Computed values

Within GGA-PBE, Li8VO6 (space group R-3) (+2% biaxial strain in the (0001) plane) is found to have a largest spin moment on one atom of 0.974 μB, an energy relative to the unstrained cell of 3.992 meV/atom and a mean in-plane stress, positive in tension of 4.127 GPa.
Within GGA-PBE, Cl3CsMn (space group No. 166) (+3% uniaxial strain along [1-100], other dimensions held) (remark: not the ground state) is found to have a largest spin moment on one atom of 4.830 μB.
Sr3V2O6 (space group C2/m) was studied in r²SCAN, where its largest spin moment on one atom equals 1.770 μB.
Within HSE, CrN (space group No. 139) (at 10 GPa) is found to have a largest spin moment on one atom of 2.644 μB. When CrN (orthorhombic, Pnma) at ambient pressure is measured, the ordered moment is 2.4 μB (for Cr).
Within PBE+U, CdMn2O5 (space group Cmcm) is found to have a largest spin moment on one atom of 3.380 μB.
Within GGA-PBE, EuNi2As2 (space group I4/mmm) (+1.6% biaxial strain in the (001) plane) is found to have a largest spin moment on one atom of 6.479 μB, an energy relative to the unstrained cell of 3.538 meV/atom and a mean in-plane stress, positive in tension of 2.185 GPa.
Within HSE, MgNiCr4O8 (space group F-43m) (+3.6% biaxial strain in the (111) plane) is found to have a largest spin moment on one atom of 2.941 μB.
MnPTe3 (space group C2) was studied in LDA+U, where its largest spin moment on one atom equals 3.856 μB.